DFT results

r2SCAN+rVV10 run on Si(100)(2×1)-H, one H atop each dimer atom, etch step (*Si)2(*SiH)SiH + HCl(g) → (*Si)2(*SiH)SiCl + H2(g) (HCl replacing H), 1.18 nm^2 surface supercell finished: r(Si-Cl) at the TS, bond formed = 2.68 Å, H-H distance at the transition state (a bond that the reaction forms) = 0.86 Å, interatomic Cl-H distance in the activated complex (bond cleaved by the reaction) = 1.82 Å, interatomic Si-H distance in the activated complex (bond cleaved by the reaction) = 1.76 Å, lower bound on the imaginary-mode wavenumber of the transition state = 606 cm-1
B3LYP-D4/C-PCM run on second transition state in the aqueous cleavage of the Si-O bond of Si(OSi(OH)3)2(OH)-OSi(OH)3 (a cluster model of SiO2) by HF, 3 further explicit waters, etchant at 1 mol/L, associative path; at this point: Si-O breaks and H transfer finished: Si–O distance to the leaving group = 1.932 Å, imag. freq. (abs. value) = 618 cm-1
LAK + defect scattering theory run on PtAl2 (platinum dialuminide) in Fm-3m, O_i defect (remark: not checked against measurements) finished: residual resistivity increase per at.% of defects, dilute limit = 9.59 μΩ cm per at.%
r2SCAN+rVV10 run on hexafluorobutadiene adsorbed on dried amorphous SiO2, with strained, exposed Si and 1.4 free OH per nm², coverage 0.69 per nm², intact (remark: this method missed its lab check; one small patch, and a learned potential made the glass; the surface is metastable, as it has a lower form; at best metastable, as a reacted form is lower in r2SCAN+rVV10) finished: adsorption energy, negative when adsorption is favourable = -0.70 eV
DFT-r2SCAN run on amorphous 1:2:1 indium-gallium-zinc oxide, In atom (neighbours O at 2.04, 2.16 and 2.16 Å; nearest metal Ga at 2.88 Å; 1.89 Å from the defect) with the most spin in its sphere at an O vacancy (charge +1; the missing O was bonded to 1 In, 1 Ga and 1 Zn; nearest metals In at 1.9 Å, Zn at 2.0 Å, Ga at 2.6 Å, Ga at 3.7 Å and Ga at 3.9 Å) (remark: not checked against measurements; a learned potential made the glass; this method's Ga and In couplings were 30 to 70% too small in two measured radicals; the isotropic part lacks core polarization; this form is never the stable one in HSE06) finished: ¹¹⁵In isotropic hyperfine coupling constant = 5652 MHz, weakest principal hyperfine coupling to the indium-115 nucleus = 5546 MHz, intermediate-magnitude principal value of the ¹¹⁵In hyperfine tensor = 5547 MHz, largest-magnitude eigenvalue of the In-115 hyperfine matrix = 5864 MHz
ωB97M-V/C-PCM//B3LYP-D4 run on aqueous cleavage of the Si-B bond of Si(OH)3-BH3⁻ (a cluster model of boron-doped silicon) by OH⁻, 3 further explicit waters, etchant at 1 mol/L, a second alternative to the lowest path found, direct path with no adduct (remark: this method missed its lab check; continuum solvation is poor at so high a charge) finished: largest free energy barrier at 25 °C measured from the reactants or any preceding minimum = 163.1 kJ/mol
DFT (LDA) run on perovskite-structured CaTiO3, (111) film at +2% biaxial strain, space group Pc, pseudocubic axes a ≤ b ≤ c, single domain at 0 K and fixed strain (remark: the same calculation in r2SCAN+rVV10 missed its lab check; the cell is polar, so this may be a frozen ferroelectric's response; r2SCAN+rVV10 overestimates undoped CaTiO3's permittivity) finished: smallest eigenvalue of the static dielectric tensor = 207, middle eigenvalue of ε_static = 233, highest principal value of the static permittivity tensor = 289
a collision-limit estimate on PBE0-D3(BJ) run on gas-phase reaction GaI2 → GaI + I (remark: not checked against measurements) finished: common logarithm of an upper bound on the high-pressure-limit rate constant in s⁻¹ at 200 °C = 2.7, common logarithm of an upper bound on the high-pressure-limit rate constant in s⁻¹ at 300 °C = 4.8, common logarithm of an upper bound on the high-pressure-limit rate constant in s⁻¹ at 400 °C = 6.3
r2SCAN ΔSCF on HSE06 geometries run on non-crystalline HfO2 layer over a non-crystalline InGaZn4O7 underlayer, Hf atom (bonded to 7 O at 2.05 to 2.31 Å; 0.5 Å into the amorphous HfO2 from the interface) in a stack (remark: atoms' shifts narrowly missed their lab check; one small model of the interface; the frozen core made Hf's shifts 21% too large in test molecules) finished: EB − ⟨EB⟩ for Hf 4f (average taken inside the amorphous HfO2) = -0.26 eV
r2SCAN+rVV10 run on amorphous Si3N4 surface with 4.3 NH2 nm⁻² and 4.3 NH nm⁻², reaction N-H* + MoO2Cl2 → N-MoO2Cl* + HCl at a full inhibitor layer of trichloro(propyl)silane (bound by Si(nPr)Cl3 + H* → SiC3H7Cl2* + HCl; 2.6 per nm²), less one molecule per cell,, simulation cell cross-section 1.16 nm² (remark: not checked against measurements; from a constrained structure, not a true saddle; its edge-sharing tetrahedra may be unusually reactive; one patch of a glass that a learned potential made; the slab has a lower form) finished: transition-state energy relative to the separated reactants = 0.23 eV, ETS − EIS, with the adsorbed state as initial state (IS) = 0.84 eV
a mean-field microkinetic model on r2SCAN+rVV10//rev-vdW-DF2 (worse than guessing on published processes) run on molybdenum thermal ALD on the Mo(321) surface by alternating Mo(C6H6)2 and HCOOH pulses, doses: 10 Pa for 2 s then 100 Pa for 10 s, with 5 s purges (remark: this model missed its lab check; every site acts as a step edge in the model; the precursor already loosens a ligand as it lands; the model has no sink for the precursor's carbon, so any that stays limits growth; saturation is unsure, as dense layers rebuild the surface; self-limited growth, with solid MoO2 favoured) finished: net GPC (Mo, 300 °C) = 1.5 atoms/nm²
optB88-vdW//rev-vdW-DF2 run on the reaction MoOCl4* → MoOCl3* + Cl* on Mo/N-terminated β-Mo2N(001) (remark: the same calculation in rev-vdW-DF2 missed its lab check; it probably has a faster way to split) finished: activation energy from the adsorbed reactant = 0.11 eV, TS energy vs. gas-phase reactant = -6.20 eV
r2SCAN with half a core hole run on amorphous InGaZnO4 quenched at 3 K/ps, mean spectrum of 8 random O atoms, pristine structure from quench run 1, 1 eV line broadening, absolute energy scale set by the measured peak of ZnO (remark: not checked against measurements; a learned potential made the glass) finished: X-ray absorption cross section at the single peak of the oxygen K edge = 1.00 Mb
ωB97X-D3(BJ) run on gaseous MoH4⁺, quartet, rearranged, cation of: molybdenum tetrahydride finished: ZPE = 0.730 eV, lowest harmonic frequency = 188 cm-1, maximum harmonic vibrational wavenumber = 3648 cm-1
r2SCAN+rVV10 run on a free-standing (11-20) film of 6 cation layers cut from α (corundum, R-3c) Al2O3, indexed on a 4.8 × 4.8 × 13.0 Å cell, with 1 × (O added as a peroxide) on each face per 36 Å² cell (remark: not checked against measurements) finished: tensile surface stress along the 5.12 Å in-plane lattice vector (compression negative) = 0.37 N/m, surface stress perpendicular to the 5.12 Å cell edge (tensile positive) = 5.18 N/m, magnitude of the surface shear stress along the 5.12 Å cell edge = 0.21 N/m
CCSD(T)//ωB97X-D3(BJ) run on dissociative (e,2e) reaction of gas-phase Mo(O2CH)2 leading to neutral Mo(O2CH) and structurally rearranged O2CH⁺ (remark: not checked against measurements) finished: thermodynamic threshold (T = 0 K) = 13.10 eV